DFT results

* Pb5SnS2Te4 (Pm), -1.2% biaxial strain in the (100) plane: PET-OMAD-S (machine-learned potential) V/N 30.0 A^3/atom
* LiTaRuGe (No. 216): PET-OMat-S (machine-learned potential) V/N 14.3 A^3/atom
* CoCN2 (No. 194), -1% (0001) biaxial strain: hybrid DFT (HSE06) V/N 8.7 A^3/atom
* Ag4LaY (No. 216): DFT (LDA) V/N 20.6 A^3/atom
* Sr2RuBO6 (Fm-3m): hybrid DFT (HSE06) (remark: not the ground state) V/N 10.2 A^3/atom
* Ga3P2Sb (No. 119): DFT (r2SCAN) V/N 22.9 A^3/atom
* LiHgSeI (No. 160): SCAN0 V/N 30.0 A^3/atom
* ordered Mg0.75Zn0.25O (No. 121): DFT (r2SCAN) V/N 11.8 A^3/atom
* KRb3H4Po4 (No. 44): DFT (r2SCAN) V/N 33.3 A^3/atom
* CaIn2PbI5Br (No. 1): DFT-PBEsol V/N 41.5 A^3/atom
* NbRhCo2Ni2 (No. 44): hybrid DFT (HSE06) (remark: doubtful) V/N 12.6 A^3/atom
* AgCu2SbTe4 (No. 121): DFT-PBEsol V/N 28.7 A^3/atom